At the WC level, TiNiSi4 in F222, #22 (remark: doubtful: it includes the strain energy of another functional's geometry) shows a formation enthalpy of -0.26 eV per atom.

According to PBE+D3(BJ), Tl4Ga4S3Se5 in P3m1, #156 (+1% biaxial strain in the (0001) plane) has an energy relative to the unstrained structure of 1.055 meV atom⁻¹ and an average of the two in-plane principal stresses (tension taken as positive) of 0.692 GPa.

According to LAK, a 2D form of platinum diselenide has an ionization energy of 6.02 eV.

According to LDA, indium fluoride in Pm-3m, #221 (-2% biaxial strain in the (110) plane) (remark: doubtful) has a hole effective mass (harmonic mean over directions) of 2.300 m_0.

At the PBE level, L1₂-ordered AgPt3 shows a calculated density of 18.03 g/cm3, a ⟨d_NN⟩ of 2.826 Å, an a-axis length of 3.997 Å and an average of the 12 shortest interatomic distances from the Pt site of 2.826 Å. Experimentally, AgPt3 (Pm-3m) has a = 3.89 Å (L1_2).

At the r2SCAN level, Zr2Nb4C3 in P-3m1 shows a V/N of 15.2 A^3/atom.

According to PBEsol, Ba2Zr2V3O12 in R-3, #148 has a V/N of 12.1 A^3/atom.

At the PET-OMAD-S (machine-learned potential) level, Rb2TlBiCl6 in Fm-3m shows a formation enthalpy of -1.40 eV per atom.

At the LDA level, titanium monosilicide in Cmmm, #65 (+1% uniaxial strain along [100]) (remark: without LO-TO splitting) shows a top zone-centre optical mode of 370 cm^-1.

According to revPBE+D3(BJ), kesterite-type CZTS (+4.5% uniaxial strain along [100]) has a calculated E_g (direct) of 0.320 eV.

At the PBEsol level, MgMn2Se3 in Cmcm, #63 (-1.5% biaxial strain in the (001) plane) shows a net magnetization of 0.00 Bohr magnetons per atom.

According to WC, Al6P5As in Cm (remark: doubtful: it includes the strain energy of another functional's geometry) has a formation enthalpy of -0.28 eV per atom.

At the LDA level, VBN2 in P-6m2, #187 (remark: not the ground state; doubtful: it relaxed to a cell whose proportions differ from the given one's by over 8%) shows a calculated VBM–CBM gap of 0.00 eV.

According to MACE-MPA-0 (machine-learned potential), SnSiO4 in Ima2, #46 (remark: without LO-TO splitting) has a top zone-centre optical mode of 1047 cm^-1.

At the PBE+U level, Ca3ScFeO6 in R-3c shows an a-axis length of 9.364 Å and a unit-cell edge length c of 10.86 Å.

At the WC level, HfZr2SiO8 in I-4 shows a hole effective mass (harmonic mean over directions) of 2.173 m_0.